First-principles data

low-density a-InGaZnO4 (ρ = 5.24 g/cm³), Ga atom (bonded to 4 O; 3.19 Å from the defect) at an O vacancy (charge +2; the missing O was bonded to 2 In and 1 Ga; nearest metals In at 2.4 Å, Ga at 2.5 Å, In at 2.6 Å, Ga at 3.2 Å and In at 3.4 Å) by r²SCAN (remark: such values missed their lab check; a learned potential made the glass) → ⁷¹Ga NMR quadrupolar coupling parameter C_Q -22.4 MHz, electric-field-gradient (EFG) asymmetry η 0.65